[DFT-r2SCAN] In5GaP4As2 [P3m1, trigonal], neutral As antisite on the P site (AsP) (site 1 of 4), 36-atom cell, from the pure elements: formation enthalpy = 0.0 eV
[MS-PBEl] Ag3Ga2Al6 [R-3m], neutral Ga interstitial, 44-atom cell, from the pure elements (remark: doubtful: it includes the strain energy of another functional's geometry): formation enthalpy = 2.2 eV
[HISS] BaAlSnH, (11-20) surface slab, about 11 Å thick (on the ordered crystal's own axes): IP = 4.1 eV
[HISS] MnFeB2 [Amm2, orthorhombic], (010) facet, 4.3 Å film (remark: doubtful: it includes the strain energy of another functional's geometry): surface formation energy = 2.8 J m⁻²
[MS1] Cd3Hg2ZnS6 [P3m1, trigonal], neutral vacant Cd site (VCd) (site 3 of 3), 48-atom cell: calculated largest energy gap near the Fermi level = 0.807 eV, calculated HOMO-LUMO gap = 0.000 eV
[DFT (LDA)] Pd2ZnIn [Fm-3m, cubic]: DOS near EF (about ±0.4 eV) = 0.357 states/eV per atom
[DFT-PBEsol] Sc2ZnAl2 [P4/mbm, tetragonal], Al-site Sn (SnAl), 1 in 16: DOS near EF (about ±0.4 eV) = 0.526 states/eV per atom
[DFT-HSE06] CsGaSe2 [C2/c]: calculated largest energy gap near the Fermi level = 3.531 eV, calculated HOMO-LUMO gap = 3.531 eV
[PET-OMAD-S (machine-learned potential)] AgAl5 [P-3m1, trigonal]: mean atomic volume = 16 A^3/atom
[DFT-HSE06] Ag8Cu [P-31m, trigonal], (0001) facet, 6.9 Å film (remark: doubtful: it includes the strain energy of another functional's geometry): surface formation energy = 0.8 J m⁻²
[SevenNet-l3i5 (machine-learned potential)] SrMgCuF8 [Cm]: mean atomic volume = 14 A^3/atom
[DFT-r2SCAN] CaAuBiSe3 [P21/m], (010) surface, 8.1 Å film (remark: doubtful: it includes the strain energy of another functional's geometry): surface formation energy = 0.4 J m⁻²
[optB88-vdW] SrIrBN [P4/nmm, tetragonal]: DOS near EF (about ±0.2 eV) = 0.424 states/eV per atom
[HSE12s] BaSnZnSb2 [Cc, monoclinic], neutral Sn antisite on the Zn site (SnZn), 30-atom cell: DOS near EF (about ±0.4 eV) = 0.183 states/eV per atom
[PET-OMat-S (machine-learned potential)] Zr2W2C3 [R-3m, rhombohedral], W-site Hf (HfW), 1 in 8: ΔE_sub = -0.8 eV
[DFT-HSE06] Hf3In4 [P4/mbm, tetragonal], (110) facet, 14.3 Å film: calculated VBM–CBM gap = 0.0 eV
[DFT-PBEsol] Ta5Rh4Pd [P4/mmm], (101) surface, 5.6 Å film: WF = 4.3 eV
[PBEsol+D3] LaBiO2Se [P2_1/m, monoclinic], (010) facet, 8.1 Å film: E_vac − E_CBM = 2.0 eV
[HISS+SOC] CaLa2P [R-3m, rhombohedral], (11-20) facet, 4.0 Å film: WF = 2.4 eV
[DFT-PBEsol] alpha-La2WO6, (100) facet, 11.0 Å film: IP = 7.0 eV
[PET-OMAD-S (machine-learned potential)] Pt13Ag3 [P-6m2], neutral Pt vacancy (next to 2 Ag and 10 Pt), 48-atom cell, Pt-rich: formation enthalpy = 1.2 eV
[HISS] Sc2O2ClBr [Pmm2], sheet, 1 layer (remark: doubtful): IP = 8.7 eV
[DFT-HSE06] ytterbium dibromide [Pbcn, orthorhombic], (110) facet, 10.1 Å film: E_vac − E_CBM = 2.5 eV
[DD-r²SCANH] Rb4SSe [R-3m, rhombohedral], neutral Se antisite on the S site (SeS), 24-atom cell: calculated largest energy gap near the Fermi level = 4.050 eV, calculated HOMO-LUMO gap = 4.050 eV
[DFT (LDA)] Ba2CuZn7 [P-4m2, tetragonal]: DOS near EF (about ±0.4 eV) = 0.586 states/eV per atom
[DFT-HSE06] TlAlSe2 [I4/mcm]: calculated VBM–CBM gap = 1.1 eV
[vdW-DF-cx] ZrTiPd2, (110) surface slab, about 13 Å thick (on the ordered crystal's own axes), with Pt for the outermost Pd: WF = 3.5 eV
[r²SCAN+rVV10] Co4NiCu [R3, rhombohedral], Co-site Rh (RhCo) (next to 6 Co, 3 Cu and 3 Ni), 1 in 16: ΔE_sub = 0.0 eV
[DFT-r2SCAN] Hf3ZrC2Sn2 [P3m1], neutral Zr-on-Hf antisite (site 2 of 3), 32-atom cell: DOS near EF (about ±0.4 eV) = 0.347 states/eV per atom
[DFT-PBEsol] MgZn3Te4 [P3m1, trigonal], (11-20) facet, 6.5 Å film: surface formation energy = 0.3 J m⁻²
[DFT-HSE06] LiTaO2 [P6_3/mmc, hexagonal]: electron band mass = 1.74 m₀
[PET-OMat-S (machine-learned potential)] ZrIrAs [P31m], Si substituting for As (next to 3 Ir and 6 Zr), 1 in 9: ΔE_sub = -0.7 eV